Simulation summary

bare (100) face of TiN, reaction [C6H6O3P]* + Ru(tmm)(CO)3 → [C6H6O3P]Ru(tmm)(CO)2* + CO (Ru(tmm)(CO)3 = tricarbonyl(trimethylenemethane)ruthenium) at a full inhibitor layer of phenylphosphonic acid (bound by PhPO3H2 → PC6H6O3* + ½ H2; 4.5 per nm²), 1.78 nm² of surface per supercell
functional: rev-vdW-DF2//r2SCAN+rVV10
remark: not checked against measurements; from a constrained structure, not a true saddle
energy of the transition state with respect to the separated reactants: 5.49 eV

bare Cu(111), reaction Ru(EtCp)2 → C14H17Ru* + H* (by C-H scission; Ru(EtCp)2 = bis(ethylcyclopentadienyl)ruthenium) at a full inhibitor layer of (dimethylamino)dimethyl(octyl)silane (bound by SiMe2(nOct)(NMe2) → SiC12H28N* + ½ H2; 1.3 per nm²), less one molecule per cell,, 1.48 nm² cell
functional: optB88-vdW//r2SCAN+rVV10
remark: not checked against measurements
energy of the transition state with respect to the separated reactants: 0.19 eV
surface reaction barrier starting from the adsorbed state: 1.76 eV
change in transition-state energy on inhibition, inhibited minus uninhibited, most favourable site on each surface: 0.01 eV
reaction energy before product desorption, relative to the separated reactants: -0.90 eV

clean Ru(0001), reaction C8H18O3P* + H2O → OctPO3H2 + OH* at a full inhibitor layer of octylphosphonic acid (bound by OctPO3H2 → PC8H18O3* + ½ H2; 5.7 per nm²), 1.57 nm² of surface per supercell
functional: RPBE//r2SCAN+rVV10
remark: r2SCAN+rVV10 missed its lab check on layers' densities and losses; a higher saddle may lie on the way; other bonds change too
energy of the transition state with respect to the separated reactants: 2.17 eV

amorphous Al2O3 (7.2 OH nm⁻²) after the ligand exchange O-H* + RuCp2 → O-Ru(C5H5)* + CpH, reaction Ru(C5H5)* + H2 → RuH* + CpH, 1.11 nm² of surface per supercell
functional: optB88-vdW//r2SCAN+rVV10
remark: not checked against measurements; a lower path may exist; one patch of a glass that a learned potential made; the slab has a lower form
energy of the transition state with respect to the separated reactants: 1.10 eV

bare Pt(111), reaction [C4H9S]* + MoCl5 → Cl* + [C4H9S]MoCl4 at a full inhibitor layer of butanethiol (bound by BuSH → C4H9S* + ½ H2; 5.4 per nm²), less one molecule per cell,, 1.67 nm² cell
functional: rev-vdW-DF2//r2SCAN+rVV10
remark: not checked against measurements; a lower path may exist; from a constrained structure, not a true saddle; the products lie above the transition state; the top may be a constrained point on the way into the layer
energy of the transition state with respect to the separated reactants: -0.87 eV

a-SiO2 slab with 4.1 surface OH per nm², reaction [C8H17O3P]H* + Ru(EtCp)2 → [C8H17O3P]Ru(EtCp)* + EtCpH (Ru(EtCp)2 = bis(ethylcyclopentadienyl)ruthenium) at a full inhibitor layer of octylphosphonic acid (bound by OctPO3H2 + OH* → PC8H18O3* + H2O; 4.1 per nm²), less one molecule per cell,, 1.45 nm² of surface per supercell
functional: HSE06-D3(BJ)//r2SCAN+rVV10
remark: not checked against measurements; a higher saddle may lie on the way; from a constrained structure, not a true saddle; one patch of a glass that a learned potential made; the reference layer relaxed to a lower form; the slab has a lower form
energy of the transition state with respect to the separated reactants: 2.59 eV
surface reaction barrier starting from the adsorbed state: 3.31 eV

clean W(110), reaction Hf(OiPr)4 → Hf(OiPr)3* + OiPr* (Hf(OiPr)4 = tetraisopropoxohafnium) at a full inhibitor layer of butanethiol (bound by BuSH → C4H9S* + ½ H2; 6.1 per nm²), less one molecule per cell,, 1.48 nm² of surface per supercell
functional: r2SCAN+rVV10
remark: not checked against measurements; from a constrained structure, not a true saddle; the reference layer relaxed to a lower form
energy of the transition state with respect to the separated reactants: 5.13 eV
surface reaction barrier starting from the adsorbed state: 5.88 eV
change in transition-state energy on inhibition, inhibited minus uninhibited, most favourable site on each surface: 8.61 eV

amorphous HfO2 with 6.7 OH per nm², reaction O-H* + InMe3 → O-InMe2* + CH4 (InMe3 = trimethylindium) at a full inhibitor layer of butanethiol (bound by BuSH + OH* → C4H9S* + H2O; 3.3 per nm²), 1.19 nm² cell
functional: ωB97M-V//r2SCAN+rVV10
remark: not checked against measurements; one patch of a glass that a learned potential made
energy of the transition state with respect to the separated reactants: -0.08 eV
surface reaction barrier starting from the adsorbed state: 0.87 eV
change in transition-state energy on inhibition, inhibited minus uninhibited, most favourable site on each surface: 0.51 eV
reaction energy before product desorption, relative to the separated reactants: -2.21 eV
reaction energy from the separated reactants to the separated products: -2.05 eV